compound & symmetry & system & method & remark & result \\
\hline
bixbyite In2O3 & Ia-3 & Ir on In's site, charge +2, spin 1, on the In site with 6 O at a mean 2.18 Å, about Ci symmetry, nucleus: O with 1 Ir at 1.91 Å and 3 In at 2.27 to 2.40 Å, 1.91 Å from the atom with the most spin, mean of 2 alike & r2SCAN on HSE06 geometries & - & ¹⁷O NQCC -3.27 MHz; integrated spin magnetization in the atom's Voronoi volume 0.233 electrons \\
IrO$_2$ & No. 136 & Ti impurity, element-rich limits at μ$_i$ = μ$_i$(pure element) or where a vacancy formation energy reaches zero, other compounds neglected & RPBE on r2SCAN geometries & the same calculation in r2SCAN missed its lab check; this route is in doubt & Q (V_Ir mechanism, equilibrium, Ir-rich, from the most stable site) 6.24 eV; equilibrium activation energy for diffusion by the Ir vacancy mechanism, relative to its most stable site (O-rich limit) 4.42 eV \\
amorphous HfO2 with 6.7 OH per nm² & - & band of the bend of OH bonded to two Hf (mixed with the antisymmetric Hf-O stretch of O bonded to two Hf; the 4th highest in wavenumber of 5 such; one mode per cell) at the reacting site before the step O-HfCl3* + H2O → O-HfCl2(OH)* + HCl (earlier: HfCl4 binds at O-H and loses Cl as HCl), 1.2 nm² cell & rev-vdW-DF2 & not checked against measurements; one small patch, and a learned potential made the glass & surface-normal component of the infrared intensity per cell 44 km/mol \\
adsorbate-free Cu(111) & - & one impact of a neutral 50 eV Ar atom, projectile launched 75° from the normal, aimed to miss one top-layer copper atom by 1.68 Å and another by 0.98 Å, 0 K substrate, depths taken from the highest host atom, negative above it & r2SCAN molecular dynamics & one trajectory, not a mean & projectile kinetic energy at 145.8 fs 47.75 eV \\
Tc-doped 2H-MoS$_2$ (P63/mmc) with 4.17% of Mo sites substituted (7.7×10²⁰ cm⁻³) & - & bulk layered crystal, periodic array of neutral dopants, at the undoped r2SCAN+rVV10 lattice, site symmetry mm2 & r2SCAN+rVV10 & not checked against measurements; another form is close in energy, and other methods may prefer it & average linear lattice strain if the cell were allowed to relax -0.007 %; relative change in lattice parameter c on relaxing the cell -0.076 %; relative linear expansion perpendicular to c expected on cell optimization 0.028 %; linear lattice dilation per unit dopant density -0.09 Å^3; computed band gap change due to dopant-induced lattice strain alone -0.005 eV \\
the reaction Ir(EtCp)(chd)* → Ir(cyclo[CH2CHCHCHCHCH])(EtCp)* + H* on Ir(211) precovered with 1.6 (EtCp) per nm² & - & 1.82 nm² cell, chd: 1,3-cyclohexadiene & r2SCAN+rVV10//rev-vdW-DF2 & the same calculation in rev-vdW-DF2 missed its lab check on clean surfaces' barriers; it binds differently on the clean surface; the clean surface's value is doubtful & ΔE$_{TS}$ relative to the clean surface (gas-phase reference for both) 2.12 eV \\
indium gallium oxide (amorphous, 1 In per 2 Ga) & - & Ga atom (bonded to 4 O at 1.85 to 1.88 Å), no defects, quench #8 & LAK on r2SCAN geometries & such values missed their lab check; a learned potential made the glass & gallium-71 quadrupolar coupling C_Q 12.4 MHz \\
gas-phase ligand exchange between Ti(N(CH$_3$)$_2$)4 and SiH(CH$_3$)$_3$ yielding TiH(N(CH$_3$)$_2$)3 and Si(CH$_3$)$_3$(N(CH$_3$)$_2$) & - & - & r2SCAN-D4//ωB97X-D3(BJ) & not checked against measurements & H(products) − H(reactants) at 298 K 46.7 kJ/mol \\
amorphous InGaZnO4 with 6.9 OH per nm² & - & band of the Ga-O stretch of OH bonded to Ga (mixed with the bend of OH bonded to two Zn; the lower in wavenumber of 2 such; one mode per cell) at the reacting site before the step O-HfCl3* + H2O → O-HfCl2(OH)* + HCl (earlier: HfCl4 binds at O-H and loses Cl as HCl), 1.2 nm² cell & rev-vdW-DF2 & not checked against measurements; one small patch, and a learned potential made the glass; other bonds also changed, which the equation doesn't show & surface-normal component of the infrared intensity per cell 20 km/mol \\
α-cristobalite SiO$_2$(101) surface with 4.9 single silanol groups per nm² & - & band of the Si-O stretch of OH bonded to Si (mixed with the bend of OH bonded to Si; motion of the slab's own bonds; the lower in wavenumber of 2 such; 2 modes per cell) at the reacting site after the step O-H* + HfCp2Me2 → O-Hf(C5H5)2Me* + CH4, in-plane cell area of 1.6 nm² & rev-vdW-DF2 & not checked against measurements; the product may have lower forms & surface-normal component of the infrared intensity per cell 14 km/mol \\
dissociation of adsorbed SiBr$_2$Cl into adsorbed SiBrCl and Br on Mo/Si-terminated tetragonal MoSi$_2$(110) & - & - & rev-vdW-DF2 & not checked against measurements & energy of reaction with all species adsorbed separately -0.04 eV \\
amorphous Al$_2$O$_3$ film on amorphous SiO$_2$ & - & Al atom (bonded to 4 O at 1.68 to 1.82 Å; 2.3 Å from the defect's centre; 1.1 Å into the amorphous Al2O3 from the interface) at an O vacancy with added H (charge +3; 0.6 Å into the amorphous Al2O3 from the interface) in a stack & r2SCAN ΔSCF on HSE06 geometries & atoms' shifts narrowly missed their lab check; one small model of the interface; includes a wider rearrangement of the stack; atoms move off their sites; the passivant doesn't stay bonded at the defect; the frozen core made Al's shifts 12% off in test molecules & aluminum 2p binding energy minus its average over the interior of the amorphous Al$_2$O$_3$ lacking the defect 2.29 eV \\
Cl-covered Rh(100) at a coverage of 0.9 Cl atoms/nm², starting from the clean surface & - & surface area of 1.15 nm² per cell & r2SCAN+rVV10 & its electronic state is in doubt & mean QTAIM (Bader) atomic charge of added Cl bonded to 4 Rh -0.45 e; mean Cl-Rh bond distance for added Cl coordinated to 4 Rh 2.511 Å \\
bulk ZrF4 & C2/c & etch reaction ZrF4(s) + en(g) → ZrF4(en)(g) (en = ethylenediamine) & rev-vdW-DF2//r2SCAN+rVV10 & only r2SCAN+rVV10 has a lab check's verdict & overall reaction energy per removed atom 0.20 eV \\
pristine (0001) surface of hexagonal La$_2$O$_3$ & - & ordered monolayer of the sulfonic acid C8H18O3S (R-SO3H → RSO3* + H*, R = octyl, H* on a surface anion), 4.99 molecules per square nanometre, with 2 in the computational cell & optB88-vdW on rev-vdW-DF2 geometries & not checked against measurements; includes a rearrangement of the surface & per-molecule reaction energy ΔE$_r$ (from the uncoated surface and gaseous reactant, ΔE$_r$ < 0 favorable) -2.80 eV \\
perovskite KTaO$_3$:Na (2 Na_K per 8 f.u.) & - & single SQS, zero stress, space group P4/mmm, pseudocubic axes a ≤ b ≤ c & DFT (LDA) & the same calculation in r2SCAN+rVV10 missed its lab check; the soft mode is very sensitive to the pseudopotentials & soft-mode frequency along the a axis 67 cm-1; soft-mode wavenumber along b 67 cm-1; ω$_{soft}$ (E ∥ c) 52 cm-1; soft-mode dielectric strength normalised to the sum over all polar phonons (E ∥ a) 0.79; soft-mode dielectric strength normalised to the sum over all polar phonons (E ∥ b) 0.79; soft-mode fraction of the ionic dielectric tensor component ε$_{ion}$,cc 0.78 \\
the reaction Ni(CH2CHCH2)(Cp)* → Ni(Cp)* + CH2CHCH2* on Ni-terminated δ-Ni2Si(100) (axes b < a < c) precovered with 5.7 CH3 per nm² & - & 1.05 nm² cell & harmonic transition-state theory on RPBE//rev-vdW-DF2 & the layer rearranges into a higher form than its reference, and a lower one may exist; may be too fast, as any rise to the separated fragments isn't counted & log10 of the reactive sticking coefficient at 300 °C, neglecting site blocking by the layer -29.4 \\
amorphous In-Ga oxide (In:Ga = 1:5) & - & Ga atom (bonded to 4 O; to 5 O without the defect; 3.80 Å from the defect) at interstitial H (charge -1; as a hydroxyl; nearest metals Ga at 2.6 Å, Ga at 2.7 Å, Ga at 2.8 Å, Ga at 2.9 Å and Ga at 3.0 Å) & DFT-r2SCAN & such values missed their lab check; a learned potential made the glass; metals trap two of the electrons, and in HSE06 such forms are almost never as stable as charge +1; includes a lasting rearrangement of the glass & gallium-71 quadrupolar coupling C_Q 32.4 MHz; electric field gradient asymmetry parameter 0.56 \\
gallium zinc oxide (amorphous, 1 Ga per 5 Zn) & - & O atom (bonded to 1 Ga and 3 Zn; 2.79 Å from the defect) at an O vacancy holding two H (charge +2; as one H on metal and a hydroxyl; the missing O was bonded to 4 Zn; nearest metals Zn at 1.9 Å, Zn at 1.9 Å, Zn at 2.3 Å, Zn at 2.9 Å and Zn at 3.1 Å) & HSE06 on r2SCAN geometries & such values missed their lab check; a learned potential made the glass & nuclear quadrupole coupling constant C_Q of ¹⁷O 4.66 MHz \\
wurtzite GaN & P63mc & In on Ga's site next to Si on Ga's site, charge +1, C1 symmetry, local vibrational mode: the 7th highest of 7, in a phonon gap & DFT-r2SCAN & its lab check passed, but had no case like this & change in harmonic wavenumber when the defect's silicon-28 atom is replaced by silicon-30 -5.6 cm-1; ν$_{harm}$(¹⁵N) − ν$_{harm}$(¹⁴N) for substitution of one N at a distance of 1.79 Å from the defect Si -1.8 cm-1 \\
Sn(C$_2$O$_4$)$_2$²⁻ ion in water solution & - & distorted seesaw, singlet, ligand bound by 4 carboxyl O; ligand, in any protonation state: oxalate & B3LYP-D4/C-PCM with no outer waters & - & harmonic wavenumber of the highest-frequency mode 1680 cm-1 \\
adsorbate-free Mo(110) surface & - & ordered monolayer of the carboxylic acid C12H22O2 (R-COOH → RCOO* + ½ H2, R = undec-10-enyl), 4.09 molecules per square nanometre, with 2 in the computational cell & BEEF-vdW on rev-vdW-DF2 geometries & this kind of calculation missed its lab check; such changes were mostly too negative; a carboxylate has bent over, and binds through its carbon too & work function change upon coating -0.36 eV \\
BN & No. 186 & wurtzite phase, under uniaxial tensile stress in the [0001] direction & DFT-r2SCAN & - & length of the most stretched B–N bond at 0% tensile strain 1.577 Å; length of the most stretched B–N bond at 1% tensile strain 1.594 Å; length of the most stretched B–N bond at 2.5% tensile strain 1.621 Å; length of the most stretched B–N bond at 5% tensile strain 1.673 Å; length of the most stretched B–N bond at 7.5% tensile strain 1.736 Å; length of the most stretched B–N bond at 8.8% tensile strain 1.779 Å \\
cubic CaF$_2$ & - & Na$_{\mathrm{Ca}}$–H$_{\mathrm{i}}$ pair, charge 0, atom: F with 1 H at 1.13 Å, 1 F at 2.26 Å, 3 Ca at 2.48 to 2.52 Å and 1 Na at 2.54 Å, 1.1 Å from the defect & DFT-r2SCAN & - & ground-state q$_{Bader}$(F) -0.81 e; F Bader charge variation ΔQ with respect to the perfect lattice 0.04 e \\